| formula | symmetry | system | theory | remark | result |
|---|---|---|---|---|---|
| monoclinic Nb2MoSe6 | C2/m | atomically thin sheet, 2L | HSE06+D3(BJ) | - | calculated band gap E_g 0.00 eV |
| tetragonal Ir5CuAl4 | P4/mmm | (110)-oriented surface, t_film = 6.3 Å | LDA | - | work function Φ 5.16 eV |
| tetragonal HfZr2CN2 | I4/mmm | oxygen substituting for carbon (O_{C}), 1 in every 5 substituted | rev-vdW-DF2 | doubtful: it includes the strain energy of another functional's geometry | energy of substitution -3.24 eV |
| tetragonal TaVGe | P4/nmm | - | r2SCAN | - | formation energy -0.43 eV atom⁻¹ |